Simulation summary

crystal  symmetry  method  formation energy [eV/atom]
GaN$_{2}$Sc$_{4}$Sn  P-6m2, hexagonal  r2SCAN  -1.4
CaGaRh$_{2}$Sn  P4/nmm, tetragonal  r2SCAN  -0.7
CuFeSc$_{4}$  P4/mmm, tetragonal  r2SCAN  0.0
Br$_{6}$CuKSe  C2, monoclinic  r2SCAN+rVV10  -0.6
GeO$_{8}$P$_{2}$Pb  C2/c, monoclinic  r2SCAN  -2.1
AuLaZn  P-6m2, hexagonal  r2SCAN  -0.7
CaCr$_{4}$S$_{8}$  R-3m, rhombohedral  r2SCAN  -1.1
Ag$_{3}$CaGa$_{2}$  P6/mmm, hexagonal  r2SCAN  -0.2
Hf2Rh9Sn  P4/mmm  r2SCAN  -0.6
I$_{2}$La$_{4}$SSi  P2/m, monoclinic  r2SCAN+rVV10  -1.6
ScZnSn  P63/mmc  r2SCAN  -0.5
Br$_{2}$Cd$_{3}$O$_{6}$Te$_{2}$  C2/m, monoclinic  r2SCAN+rVV10  -1.2
ErKS$_{2}$  R-3m, rhombohedral  r2SCAN+rVV10  -2.2
CaCuRu  Imma, orthorhombic  r2SCAN  -0.1
AlBr$_{4}$Ga  Pnna, orthorhombic  r2SCAN+rVV10  -1.0
BiPd$_{6}$  R-3m, rhombohedral  r2SCAN  -0.1